First-principles data

antiferrodistortive SrTiO$_3$, technetium-for-titanium substitution (Tc$_\text{Ti}$), charge +2, spin 1/2, about C1 symmetry, nucleus: Tc with 6 O at 1.82 to 1.98 Å, part of the defect and with the most spin by r2SCAN on HSE06 geometries (remark: not checked against measurements; some of the distortion may be the host's own) → quadrupole coupling eQVzz/h of ⁹⁹Tc -6.05 MHz